First-principles data

Formula & Case & Functional & Remark & Energy change on going from the flat-lying to the heaped or upright form [eV] \\
\hline
clean m-HfO$_{2}$($\bar{1}$11) surface with an adsorbed Re_2 cluster & unreacted with the surface & rev-vdW-DF2 & the same calculation in r2SCAN+rVV10 missed its lab check; rests on an intact structure that is metastable against reacting with the surface; the heaped form may be barely stable, or a saddle & 0.80 \\
clean RuO$_{2}$(110) surface with an adsorbed Sb_6 cluster & unreacted with the surface & DFT-PBEsol & the same calculation in r2SCAN+rVV10 missed its lab check; a larger cell may hold a lower, longer shape; the slab's magnetism may be an artefact & 0.83 \\
Fe5 cluster on Co(0001) & unreacted with the surface & r2SCAN+rVV10 & this method missed its lab check & 0.98 \\
adsorbed iron cluster of 4 atoms on single-layer MoTe$_{2}$ & unreacted with the surface & r2SCAN+rVV10 & this method missed its lab check; rests on an intact structure that is metastable against reacting with the surface; the flat form isn't level & -0.13 \\
a 4-atom Nb cluster on bare GaN(10-10) & unreacted with the surface & HSE06+D3(BJ)//r2SCAN+rVV10 & the same calculation in r2SCAN+rVV10 missed its lab check; the flat form isn't level & 1.58 \\
a 5-atom Zn cluster on Ru(0001), with a quarter layer of O in hcp hollows (2×2) & unreacted with the surface & r2SCAN+rVV10 & this method missed its lab check; a larger cell may hold a lower, longer shape; rests on an intact structure that is metastable against reacting with the surface; the slab's magnetism may be an artefact & 0.73 \\
Ni_6 cluster on α-cristobalite SiO$_{2}$(101) (2.4 OSiMe3/nm², 2.4 OH/nm²) & unreacted with the surface & HSE06+D3(BJ)//r2SCAN+rVV10 & the same calculation in r2SCAN+rVV10 missed its lab check; may include a change of the surface itself; an atom lies within the surface; rests on an intact structure that is metastable against reacting with the surface; the program warned about an electronic state; the flat form may be barely stable, or a saddle; the flat form isn't level & -0.96 \\
Mg_2 on F-terminated TiN(111), F filling every site of the next N layer & unreacted with the surface & DFT-PBEsol & the same calculation in r2SCAN+rVV10 missed its lab check; an idealized termination & -0.02 \\
adsorbed In6 cluster on the basal plane of monolayer 1T-SnS$_{2}$ & unreacted with the surface & HSE06+D3(BJ)//r2SCAN+rVV10 & the same calculation in r2SCAN+rVV10 missed its lab check; a larger cell may hold a lower, longer shape; rests on an intact structure that is metastable against reacting with the surface & 0.68 \\
Ir2 adsorbed on the fluorinated α-Al$_{2}$O$_{3}$(0001) surface with 15.3 bridging F atoms per nm² & unreacted with the surface & HSE06+D3(BJ)//r2SCAN+rVV10 & the same calculation in r2SCAN+rVV10 missed its lab check & -0.06 \\
Ni_5 cluster on β-Si$_{3}$N$_{4}$(10$\bar{1}$0) with 4.5 NH$_{2}$ and 4.5 NH groups per nm² & unreacted with the surface & rev-vdW-DF2 & the same calculation in r2SCAN+rVV10 missed its lab check; an atom lies within the surface; rests on an intact structure that is metastable against reacting with the surface; the flat form isn't level & -0.99 \\
adsorbed Pd6 cluster on the basal plane of monolayer 1T-HfS$_{2}$ & unreacted with the surface & HSE06+D3(BJ)//r2SCAN+rVV10 & the same calculation in r2SCAN+rVV10 missed its lab check; a larger cell may hold a lower, longer shape & 0.17 \\
Zn6/MoS$_{2}$ monolayer, freestanding, with 1 in 16 top S atoms vacant & unreacted with the surface & HSE06+D3(BJ)//r2SCAN+rVV10 & the same calculation in r2SCAN+rVV10 missed its lab check; only one of the forms has an atom in the vacancy; a larger cell may hold a lower, longer shape & -1.20 \\
adsorbed In6 cluster on the basal plane of monolayer 1T-PtSe$_{2}$ & unreacted with the surface & DFT-PBEsol & the same calculation in r2SCAN+rVV10 missed its lab check & 0.30 \\